Simulation summary

α-quartz SiO$_{2}$ (P3$_{2}$21), substitutional F on the O site, charge +1, atom: O with 2 Si at 1.58 to 1.64 Å, 2.6 Å from the defect; r2SCAN ΔSCF (remark: such values missed their lab check); O 1s core-level shift relative to the perfect crystal: 1.54 eV; initial-state term of ΔE$_{B}$(O 1s) (defective minus perfect crystal): 1.54 eV; ΔE$_{B}$(O 1s) due to final-state effects (vs. the pristine host): 0.00 eV
the aqueous cleavage of the Ga-P bond of Ga(OH)2(H2O)-PH2 (a cluster model of GaP) by HF, 1 further explicit water, etchant at 1 mol/L, a path on which the metal first binds the new group; ωB97M-V/SMD//B3LYP-D4 (remark: this method missed its lab check; the metal has fewer neighbors than in many solids, so may react far more easily than its film; the metal may hold too few waters; ωB97M-V's barriers on metals are below measured ones); ΔE‡_elec(gas) contribution to ΔG‡ (25 °C): 108.2 kJ mol⁻¹; continuum solvation component of the Gibbs free energy barrier at 25 °C: -27.2 kJ mol⁻¹; ZPE contribution to ΔG‡ at 25 °C: -13.6 kJ mol⁻¹; thermal enthalpy term in the activation free energy at 25 °C: -1.9 kJ mol⁻¹; −TΔS contribution to ΔG‡ at 25 °C: 4.4 kJ mol⁻¹
gas-phase reaction Zr(MeCp)I3 → Zr(MeCp)I2 + I; PBE0-D3(BJ) (remark: not checked against measurements); BDE_298: 313.0 kJ mol⁻¹; reaction entropy change at 298 K, 1 bar: 149 J/(mol K)
underdense amorphous InGaZnO$_{4}$ of density 5.24 g/cm³, In atom (bonded to 5 O at 2.02 to 2.38 Å), defect-free, quenched sample 3; HSE06 on r2SCAN geometries (remark: such values missed their lab check, which had only other elements; a learned potential made the glass); QCC C_Q for In-115: -392 MHz
clean (-111)-oriented monoclinic HfO$_{2}$ surface, F atom (bonded to Hf of the surface) of reacted hexafluorobutadiene (split into C4F5 (on Hf and O) and F (on Hf)), coverage 0.76 per nm²; r2SCAN on r2SCAN+rVV10 geometries (remark: other products may be lower); ground-state q$_{Bader}$(F): -0.72 e; Bader charge on F in the core-hole state, including the charge of the hole: 0.03 e; adsorbate's uptake of Bader electrons in response to core ionisation (overstates the charge transfer): 0.23
perovskite SrTiO3 with 3 Y for Sr and 3 Al for Ti in 8 formula units, one quasi-random cell, stress-free, space group P1, pseudocubic axes a ≤ b ≤ c, single domain at 0 K and fixed strain; GGA-PBEsol (remark: the same calculation in r2SCAN+rVV10 missed its lab check; the cell is polar, so this may be a frozen ferroelectric's response; omits the quantum motion that keeps real SrTiO3 non-polar); mean static relative permittivity: 85.4; static relative permittivity along the a axis: 112; static κ along the b axis: 97.2; zero-frequency relative permittivity for E ∥ c: 47.3
gas-phase dissociative electron attachment e⁻ + MoCp2H2 → MoCpH2 + Cp⁻; ωB97M-V//ωB97X-D3(BJ) (remark: not checked against measurements); thermodynamic energy threshold E$_{thr}$ at 0 K: 3.11 eV
nitrogen-on-oxygen substitutional defect in Ga$_{2}$O$_{3}$ (amorphous), mean over 10 sites with 3 Ga around the defect's anion, Fermi level at the conduction band minimum, against ½N2 and ½O2; HSE (remark: a learned potential made the glass; not checked against measurements, and a related check on crystals missed); formation energy at charge -1: 3.18 eV
Ru (P6$_{3}$/mmc), (2-1-10)-oriented surface, unreconstructed, terrace ending in a close pair of planes, vicinal to (10-10), lowest-energy edge termination in PBEsol, whose least coordinated atom is Ru with 7 neighbours; r2SCAN+rVV10 on rescaled PBEsol geometries (remark: not checked against measurements; run without spin, though a magnetic state lies lower); work function Φ: 4.48 eV; vs observed: Ru (hcp, P63/mmc): work function 4.52 eV (photoelectric)
solid Co2Sn2(Me)6(C2)(CO)6 (C2 has SMILES [C-]#[C-]), molecular crystal, space group P-1, 2 formula units per primitive cell; rev-vdW-DF2; average Co–C bond length: 1.869 angstrom; average Sn–C bond length: 2.161 angstrom; mean bridged Co-Co distance: 2.488 Å; shortest intermolecular oxygen–hydrogen contact distance: 2.50 angstrom; shortest intermolecular carbon–hydrogen contact distance: 2.85 angstrom; shortest intermolecular oxygen–carbon contact distance: 3.28 angstrom
bare C54-TiSi2(001), Cl atom (bonded to Zr, and to Ti of the surface; Cl-Zr 2.51 Å, Cl-surface Ti 2.45 Å; one of 2 alike) of intact adsorbed ZrCl4, coverage 0.64 per nm²; RPBE ΔSCF on r2SCAN+rVV10 geometries (remark: its lab check passed, but had no case like this; the thin slab distorts; the surface is metastable, as it has a lower form; partly dissociated, with a bond stretched by over 18%); binding energy of the Cl 2p3/2 photoemission line (zero at the Fermi level, calibrated using one measured line): 199.18 eV
amorphous In-Ga-Zn-O (In:Ga:Zn = 2:1:1), Zn atom (neighbours O at 1.84, 1.87 and 1.98 Å; nearest metal Zn at 2.87 Å; 2.41 Å from the defect) at an O vacancy (charge +2; the missing O was bonded to 2 In, 1 Ga and 1 Zn; nearest metals In at 2.1 Å, Zn at 2.4 Å, Ga at 2.4 Å, In at 2.7 Å and In at 3.5 Å); LAK on r2SCAN geometries (remark: such values missed their lab check; a learned potential made the glass; the structure isn't a minimum in HSE06); C_Q(⁶⁷Zn): 53.7 MHz; EFG asymmetry parameter η: 0.42
a shorted capacitor of tetragonal (P4mm) BaTiO3 (001) between SrO-ended SrRuO3(001) electrodes, 17 cation planes thick, ending in TiO2, at -2.2% biaxial strain, cubic perovskite SrRuO3 strained to fit the film, abrupt single-domain model; r2SCAN+rVV10 (remark: not checked against measurements); out-of-plane lattice strain in the center of the film relative to bulk under the same in-plane strain: -1.2 %; average out-of-plane polar off-centering of cations relative to anions in the bulk: 0.20 angstrom
pristine p(2×2) Si(100) with tilted dimers versus an amorphous SiO$_{2}$ surface with a coverage of 4.1 OH per nm², initial uptake of PCl3 with no inhibitor, precursor at 10 Pa; transition-state theory on rev-vdW-DF2//r2SCAN+rVV10 (no better than guessing on published processes) (remark: this method missed its lab check on sticking probabilities; first steps on ideal surfaces, not a film's selectivity; one patch of a glass that a learned potential made; the slab has a lower form; this approach missed its lab check on selectivity; uptake on bare Si may be too high); log10 of the ratio of the uptake rate on bare Si to that on SiO$_{2}$ at 400 °C: 9.8; log10 of the ratio of the uptake rate on bare Si to that on SiO$_{2}$ at 500 °C: 9.0; log10 of the ratio of the uptake rate on bare Si to that on SiO$_{2}$ at 600 °C: 8.1
gas-phase dissociative ionization e⁻ + InMe2(SMe) → InMe(SMe) + CH3⁺ + 2 e⁻; B2GP-PLYP-D3(BJ)//ωB97X-D3(BJ) (remark: not checked against measurements); thermodynamic energy threshold E$_{thr}$ at 0 K: 12.36 eV
wurtzite AlN with Mg on 16.7% of the cation sites and Zr on 16.7% of the cation sites, (0001) film at +1% biaxial strain, one quasi-random Al32Mg8Zr8N48 cell, single domain; r2SCAN+rVV10 (remark: not checked against measurements); piezoelectric stress constant e33: 2.69 C m⁻²; piezoelectric stress constant e31: -0.67 C m⁻²; piezoelectric stress constant e15: -0.23 C m⁻²; piezoelectric stress constant e$_{31}$,f of a clamped thin film: -2.22 C m⁻²
the gas-phase dissociative ionization e⁻ + Sc(SH) → Sc⁺ + SH + 2 e⁻; B2GP-PLYP-D3(BJ)//ωB97X-D3(BJ) (remark: not checked against measurements; a ground state's spin is unsure); thermodynamic energy threshold E$_{thr}$ at 0 K: 9.63 eV
gas-phase reaction PH2(NEt2) → PH2(NHEt) + C2H4; r2SCAN-D4//PBE0-D3(BJ) (remark: not checked against measurements); enthalpy of reaction at 298 K: 76.7 kJ mol⁻¹
two-atom system of uncharged S and Hg in free space, lowest electronic state found, relative to the separate atoms; scalar-relativistic LDA (remark: not checked against measurements); energy relative to the separated atoms at R = 1.3 Å: 34.71 eV; energy relative to the separated atoms at R = 1.4 Å: 21.52 eV; energy relative to the separated atoms at R = 1.5 Å: 12.84 eV; energy relative to the separated atoms at R = 1.6 Å: 7.162 eV; energy relative to the separated atoms at R = 1.8 Å: 1.220 eV; energy relative to the separated atoms at R = 2 Å: -0.900 eV
adsorbed cyclo-C(CH$_{2}$CH$_{3}$)CH$_{2}$CH$_{2}$CH$_{2}$CH$_{2}$ on the (111) surface of nickel; rev-vdW-DF2 (remark: some starts fell apart, so it may be short-lived); smallest bond length between C of the adsorbate and Ni of the surface: 2.02 angstrom; max. C-C bond length (adsorbate): 1.55 angstrom
bare Cu(111), reaction C2H5O* → C2H5* + O* at a full inhibitor layer of ethanol (bound by EtOH → C2H5O* + ½ H2; 4.7 per nm²), 1.48 nm² cell; transition-state theory on optB88-vdW//r2SCAN+rVV10 (remark: r2SCAN+rVV10 missed its lab check on layers' densities and losses; with estimated vibrations); log10(k$_{f}$/s⁻¹) at 250 °C: -1.4
aqueous-phase reaction between H$_{2}$O and SiH(GeH$_{3}$)(SiH$_{3}$)$_{2}$ forming Si(OH)(GeH$_{3}$)(SiH$_{3}$)$_{2}$ and H$_{2}$, undissociated molecules at 1 mol/L in pure water, no explicit solvent; ωB97M-V/SMD//B3LYP-D4 (remark: checked against only a few measurements); reaction free energy at 25 °C: -35.6 kJ mol⁻¹; ΔE$_{elec}$ of reaction: -22.4 kJ mol⁻¹
gas-phase reaction TeHCl → Te + HCl; CCSD(T)//PBE0-D3(BJ) (remark: not checked against measurements; spin-orbit coupling is treated only roughly); enthalpy of reaction at 298 K: 83.4 kJ mol⁻¹
surface reaction Ni(CH$_{3}$CH(CH$_{3}$)NCHCHNC(CH$_{3}$)CH$_{3}$)_ads → Ni_ads + CH$_{3}$CH(CH$_{3}$)NCHCHNC(CH$_{3}$)CH$_{3}$_ads on Ni/Si-terminated NiSi(111); optB88-vdW//rev-vdW-DF2 (remark: this method puts whole depositions too far uphill; the surface itself rearranges); reaction energy with each species adsorbed separately: -0.24 eV
ReO⁻ formation by electron attachment to gas-phase ReOCl with loss of a neutral chlorine atom; r2SCAN-D4//ωB97X-D3(BJ) (remark: not checked against measurements); thermodynamic energy threshold E$_{thr}$ at 0 K: 3.47 eV
amorphous In-Ga-Zn-O (In:Ga:Zn = 1:4:1), Ga atom (bonded to 4 O; 3.89 Å from the defect) at interstitial H (charge -1; as H on metal; nearest metals Ga at 1.6 Å, Ga at 1.7 Å, Ga at 2.9 Å, Ga at 3.1 Å and Ga at 3.2 Å); r²SCAN (remark: not checked against measurements; a learned potential made the glass; usually not the lowest form at this charge; without the cell's charged background, about 0.2 eV higher per unit of positive charge; with the core hole its sign may differ); initial-state Ga 1s core-level binding energy shift relative to the Ga average in the defect-free film: 0.23 eV; initial-state contribution to the Ga 1s binding energy shift, referenced to the same atom with no defect present: 0.03 eV
aqueous conversion of [Fe(C2H4NO2)2(H2O)2]⁺ (octahedral, sextet, ligand bound by 2 amine N and 2 carboxyl O) to [Fe(C2H4NO2)(C2H5NO2)(OH)(H2O)3]⁺ (octahedral, sextet, ligand bound by 1 amine N and 1 carboxyl O, protonated at amine N), balanced by liquid water; ligand, in any protonation state: glycinate; r2SCAN-D4/SMD//B3LYP-D4 with no outer waters (remark: not checked against measurements); standard Gibbs free energy change at 25 °C: 18.7 kJ mol⁻¹
the aqueous cleavage of the Si-O bond of Si(OH)-O at a bridgehead of the cage Si(OSiH2O)3SiH (a cluster model of SiO2) by F⁻, 3 further explicit waters, etchant at 1 mol/L, associative path; PBE0-D3(BJ)/SMD//B3LYP-D4 (remark: this method missed its lab check; the change with temperature is unreliable); log10 of the pseudo-first-order Eyring rate constant per bond in s⁻¹ at 80 °C and 1 mol/L etchant: 2.2
amorphous In-Ga-Zn-O (In:Ga:Zn = 5:1:6), In atom (neighbours O at 2.09, 2.10 and 2.13 Å; nearest metal Zn at 3.06 Å; 2.38 Å from the defect) with the most spin in its sphere at an O vacancy holding two H (charge +1; as one H on metal and a hydroxyl; the missing O was bonded to 2 In and 1 Ga; nearest metals Ga at 1.9 Å, In at 2.4 Å, In at 2.5 Å, Zn at 3.2 Å and Zn at 3.7 Å); HSE06 on r2SCAN geometries (remark: not checked against measurements; a learned potential made the glass; this method's Ga and In couplings were 30 to 70% too small in two measured radicals; the isotropic part lacks core polarization; this form is never the stable one in HSE06); ¹¹⁵In isotropic hyperfine coupling constant: 6739 MHz; ¹¹⁵In A-tensor principal value (smallest by absolute value): 6628 MHz; principal hyperfine parameter A$_{ii}$ of ¹¹⁵In (second largest in magnitude): 6632 MHz; largest-magnitude principal value of the ¹¹⁵In hyperfine tensor: 6957 MHz
monoclinic ZrO2 (P21/c), Ru migration by the interstitial mechanism, path: the lowest for long-range travel along one line, charge +4; GGA-PBEsol (remark: a rival form or path lies close; the supercell may bias an open shell's anisotropy; not checked against measurements); lowest principal value of the migration dipole tensor, P$_{saddle}$ − ⟨P$_{ground}$⟩ with the ground state averaged over its orientations (positive when it dilates the lattice): 1.8 eV; ΔP$_{2}$ (ΔP$_{1}$ ≤ ΔP$_{2}$ ≤ ΔP$_{3}$), principal values of the saddle-point elastic dipole minus the orientation-averaged ground-state dipole, positive = expansive: 11.9 eV; largest principal value of the saddle-point elastic dipole tensor relative to the orientationally averaged ground-state dipole tensor (positive for lattice expansion): 16.1 eV
a-Al$_{2}$O$_{3}$ with a surface OH coverage of 7.2 per nm², full inhibitor layer of chlorotrimethylsilane (bound by SiMe3Cl + H* → SiC3H9* + HCl), 1.11 nm² cell, 2.7 molecules per nm²; ωB97M-V//r2SCAN+rVV10 (remark: r2SCAN+rVV10 missed its lab check on layers' densities and losses; one patch of a glass that a learned potential made; the slab has a lower form); mean ΔE$_{r}$ per molecule: -0.45 eV; reaction energy for re-adsorption of the most weakly bound molecule: -0.45 eV
amorphous In-Zn-O with In:Zn = 1:1, O atom (bonded to 3 In; 3.63 Å from the defect) at an O vacancy holding one H (charge +1; as H on metal; the missing O was bonded to 4 In; nearest metals In at 2.1 Å, In at 2.1 Å, In at 2.4 Å, In at 2.5 Å and In at 3.6 Å); r²SCAN (remark: not checked against measurements; a learned potential made the glass; without the cell's charged background, about 0.2 eV higher per unit of positive charge; with the core hole its sign may differ); initial-state O 1s core-level binding energy shift relative to the O average in the defect-free film: -0.34 eV; initial-state contribution to the O 1s binding energy shift, referenced to the same atom with no defect present: 0.09 eV